First-principles data

hexagonal CoNi in P6̄m2, (112̄0) slab, slab thickness = 8.6 Å by LDA → net magnetic moment 1.19 μB per atom
CoCu in P-3m1 by PBEsol → longitudinal speed of sound in a polycrystal 5.663 km/s, transverse speed of sound in a polycrystal 2.915 km/s, elastic Debye temperature 438.8 K
TiMn2B6 in R-3m by PBE → density 5.164 g/cm³, mean distance to the nearest neighbour 1.916 Å, lattice constant a 5.188 Å, lattice constant c 9.213 Å, mean distance from Mn to its 12 nearest neighbours 2.311 Å, mean distance from Ti to its 12 nearest neighbours 2.316 Å
Ag3AsO4 in P-43n, neutral Xe interstitial, 32-atom cell by PBEsol → density of states within about 0.4 eV of the Fermi level 0.214 states/eV per atom